Task: estimate the RPBE//r2SCAN+rVV10 result for the etch step (*O)2HfF2 + HF(g) + H2O(g) → (*O)HfF3 + *OH + H2O(g) (HF breaking the Hf-O back bond, with H2O as the proton's relay; once the site has reacted with 1 HF; Hf in place of the reacting Si atom; the site also has a dative bond to *OH) on α-cristobalite SiO2(101) with 4.9 single silanols per nm² (1.63 nm² cell) (remark: r2SCAN+rVV10 missed its lab check on barriers; a lower path may exist; the saddle may be that of another motion).
Answer: activation barrier (from an intermediate) 0.50 eV, saddle-point energy relative to the separated-reactant asymptote -0.34 eV, reverse activation energy from an intermediate 0.32 eV and overall activation energy (maximum energy rise from any state to any later state, desorption included) 0.70 eV